{"compound": "non-crystalline In–Ga–Zn oxide with [In]:[Ga]:[Zn] = 1:1:2", "system": "Zn atom (neighbours O at 1.94, 1.96, 2.06 and 2.14 Å; nearest metal Zn at 2.86 Å), defect-free, melt-quenched sample 7", "method": "HSE06 ΔSCF on r2SCAN geometries", "remark": "not checked against measurements; a learned potential made the glass", "Zn 2p binding energy relative to the average for zinc in the defect-free film [eV]": 0.24}
{"compound": "4H-SiC", "system": "nearest-neighbor O_C–Hᵢ pair, C site with quasi-cubic stacking, spin magnetic moments of 1 μB in the 0 charge state and 0 μB in the -1 charge state, with the 0 state in a metastable atomic configuration", "method": "HISS", "remark": "one vibration describes it poorly; such barriers missed their lab check, and real ones can be far lower", "classical electron-capture energy barrier from the crossing of the configuration-coordinate curves, initial charge 0 [eV]": 0.87}